Computed values

compound & symmetry & case & functional & remark & result \\
\hline
adsorbed SOCl2 on a bare monoclinic ZrO2 (-111) surface & - & coverage 0.75 per nm², intact & r2SCAN+rVV10 & at best metastable, as a reacted form is lower in r2SCAN+rVV10 & net Bader charge of the adsorbate -0.24 e; vacuum energy level shift on adsorption 1.22 eV \\
Ti(OEt)4 adsorbed on bare Cu(111) & - & coverage 0.67 per nm², intact & r2SCAN+rVV10 & - & shortest bond from adsorbate O to surface Cu 2.18 Å; maximum adsorption-induced Ti–O bond length change 0.037 Å; maximum adsorption-induced C–O bond length change 0.030 Å \\
Ge-substituted Hf0.5Zr0.5O2 with the tetragonal P42/nmc structure and an Ge cation fraction of 9.38% & - & stress-free, one quasi-random Zr15Hf14Ge3O64 cell & r2SCAN & the same calculation in r2SCAN+rVV10 missed its lab check; the tetragonal cell is distorted, and is tetragonal only on average; functionals disagree widely & average clamped static dielectric constant 38.0; smallest principal static relative permittivity, strain-clamped 18.0; intermediate principal clamped static permittivity ε^S 44.9; largest principal static dielectric constant at fixed strain 51.1 \\
wurtzite AlN co-doped with Mg (16.7% of cation sites) and Sn (16.7% of cation sites) & - & stress-free, one quasi-random Al32Mg8Sn8N48 cell, single domain & HSE06 & the same calculation in r2SCAN+rVV10 missed its lab check & d33 6.8 pm/V; d31 -2.9 pm/V; d15 -3.8 pm/V; d33,f (clamped film, along c) 4.94 pm/V \\
acid hydrolysis of the Hf–O bond in the HfO2 cluster model Hf(OH)3-OHf(OH)3 by aqueous H3O⁺ & - & 3 further explicit waters, etchant at 1 mol/L, hydrolysis & ωB97M-V/C-PCM//B3LYP-D4 & this method missed its lab check; the metal has fewer neighbors than in many solids, so may react far more easily than its film; the metal may hold too few waters; ωB97M-V's barriers on metals are below measured ones; forms with a further bridge, which can be much lower, were left out & ΔG‡(25 °C, largest rise from reactants or any earlier minimum) 81.9 kJ mol⁻¹; common logarithm of the transition-state theory (TST) rate per bond per second in 1 molar etchant at 25 °C -1.5 \\
tetragonal (P42/nmc) HfO2 with V on 3.12% of the cation sites and N on 1.56% of the anion sites & - & stress-free, one quasi-random Hf31VO63N cell & r2SCAN+rVV10 & the tetragonal cell is distorted, and is tetragonal only on average & mean Bader charge on V atoms 2.22 e; mean Bader charge on Hf atoms 2.73 e; mean Bader charge on O atoms -1.36 e; mean Bader charge on N atoms -1.34 e \\
In-substituted wurtzite GaN (16.7% cation-site substitution) & - & (0001) film at -1% biaxial strain, one quasi-random Ga40In8N48 cell & r2SCAN+rVV10 & not checked against measurements & static dielectric constant in the c-plane, strain-clamped 9.82; ε∥(0) for E ∥ c at fixed strain 11.05 \\
cubic RuAl (ruthenium monoaluminide) & Pm-3m & in shear on (123) along [11-1], other stresses relaxed & r2SCAN & run without spin, though a magnetic state lies lower at the highest stress; past the first instability in r2SCAN & E_strain at shear strain γ = 21% 188.8 meV per atom; E_strain at shear strain γ = 24.5% 248.4 meV per atom; E_strain at shear strain γ = 26% 274.1 meV per atom; E_strain at shear strain γ = 28% 309.6 meV per atom; E_strain at shear strain γ = 31.5% 368.8 meV per atom \\